Computed values

We ran WC on the (110) surface of MgLuLi2 (Fm-3m) (7.5 Å film) (remark: doubtful: it includes the strain energy of another functional's geometry) and found that its surface energy is 0.89 J/m².
When a (010) slab of brookite (titanium(IV) oxide) (4.6 Å film) is calculated with PBE (remark: doubtful: it includes the strain energy of another functional's geometry), the surface energy is 0.67 J/m². Experimentally, TiO2 (brookite, Pbca) has a mean surface energy of 1 J/m² (calorimetry).
We ran PBE on ordered Hg₀.₅Cd₀.₅(11-20) surface (R-3m) (14.2 Å film) and found that its surface energy is 0.27 J/m².
We ran rev-vdW-DF2 on a (100) slab of YNi₂B₂C (yttrium nickel borocarbide) (I4/mmm) (7.0 Å film) (remark: doubtful: it includes the strain energy of another functional's geometry) and found that its surface energy is 2.49 J/m².
When B₆Mg₂Mn(001) surface (C2/m) (18.6 Å film) is calculated with PBE, the surface energy is 1.74 J/m².
We ran r²SCAN+rVV10 on the (10-10) surface of MoIr (R-3m) (3.9 Å film) (remark: doubtful: it includes the strain energy of another functional's geometry) and found that its surface energy is 3.22 J/m².
When CrSi₄W(100) surface (Cmmm) (4.5 Å film) is calculated with PBE (remark: doubtful), the surface energy is 2.04 J/m².
When CoMnNi₂(110) surface (Pmmm) (6.2 Å film) is calculated with MEAM (force field), the surface energy is 1.59 J/m².
When CoNiSi₄(101) surface (P4/mmm) (6.2 Å film) is calculated with SevenNet-l3i5 (machine-learned potential), the surface energy is 1.30 J/m².
When the (001) surface of cotunnite-type ZrO2 (Pnma) (6.5 Å film) is calculated with PBEsol, the surface energy is 1.09 J/m². When ZrO2 (phase not stated) is measured, the mean surface energy is 0.6 J/m².
We ran PBEsol on HMoV(010) surface (Cm) (7.9 Å film) (remark: doubtful: it includes the strain energy of another functional's geometry) and found that its surface energy is 2.89 J/m².
We ran optB88-vdW on CoGePd(100) surface (P4/nmm) (3.6 Å film) (remark: doubtful: it includes the strain energy of another functional's geometry) and found that its surface energy is 1.63 J/m².